{"formula": "rhombohedral Ca2F3Cl", "sg": "R3m, #160", "case": "(11-20) surface, 5.9 Å film", "xc": "GGA-PBE", "E_vac − E_CBM [eV]": 1.57}
{"formula": "BiSbS3", "sg": "P21/m", "case": "sheet, 2 layers", "xc": "r2SCAN+D3(BJ)-ATM", "E_vac − E_CBM [eV]": 5.05}
{"formula": "monoclinic WMoTe4", "sg": "Cm, #8", "case": "freestanding sheet, 1 layer", "xc": "AM05", "E_vac − E_CBM [eV]": 3.62}
{"formula": "monoclinic Sn2S3Se", "sg": "Cm, #8", "case": "freestanding sheet, 1 layer", "xc": "HSE06@PBE", "remark": "doubtful", "E_vac − E_CBM [eV]": 5.09}